Computed values

HSEsol run on (010) Ir2MnTe6 surface (No. 12), 7.9 Å slab finished: maximum local spin moment = 4.388 Bohr magnetons
DFT (r2SCAN) run on ordered Mg0.5Cd0.5Te (No. 12), neutral Mg on the Cd site, 48-atom supercell, referenced to the pure elements finished: E_form = -1.20 eV